DFT results

Task: estimate the r²SCAN result for one impact of a neutral 5 eV H atom on reorganized amorphous Si3N4 network with fluorine and NH present (normal incidence aimed 1.77 Å from H and 1.30 Å from N, the first 0.7 Å above the top and the second at the top, slab at 0 K, at F_max on the projectile) (remark: not checked against measurements; one trajectory, not a mean; a learned potential made the glass).
Answer: potential energy (relative to the slab at rest and the projectile far away) 3.31 eV